Lu3NbO7 (P1, triclinic)
functional: r²SCAN
shear modulus: 78 GPa
Young's modulus: 202 GPa

La2AlRhO6 (P2_1/c, monoclinic), (010) surface plane
functional: r²SCAN
surface energy: 1.49 J/m2

Ti3VRe2O (Fd-3m, cubic)
functional: r²SCAN
net moment: 0.00 μB/atom

Ni7Te (I4/m, tetragonal)
functional: r²SCAN
net moment: 0.53 μB/atom

ZrNbRh6 (P6_3/mmc, hexagonal)
functional: r²SCAN
shear modulus: 129 GPa
Young's modulus: 330 GPa

NaNb2O4 (Pmmn, orthorhombic)
functional: r²SCAN
bulk modulus: 103 GPa

Cu4Ge (I4/m, tetragonal)
functional: r²SCAN
volume: 12.2 Å³/atom

Sr5CaFe4O12 (Amm2)
functional: r2SCAN+U
largest atomic moment: 3.75 μB
magnetisation: 0.00 T
lead of parallel spins over the best other order: -206 meV per magnetic atom

Zn11Ni9Al2O22(OH)2 (C2/m, monoclinic)
functional: HSE
remark: the magnetic order is undecided
net moment: 0.12 μB/atom

Mg2Ni2Ir11Cu3Zn2 (Pmm2, orthorhombic)
functional: r²SCAN
remark: the magnetic order is undecided
net moment: 0.04 μB/atom

Zn3Si5C2N6 (I-43m, cubic)
functional: DD-r2SCANH with spin-orbit coupling
excess of the least direct gap over the band gap by DD-r2SCANH: 0.00 eV

Ag2MgGeO4 (I-4, tetragonal)
functional: the study of doping limits (r2SCAN, against HSE06's band edges)
n-type doping limit below the conduction-band bottom: -0.13 eV
p-type doping limit above the valence-band top: 0.68 eV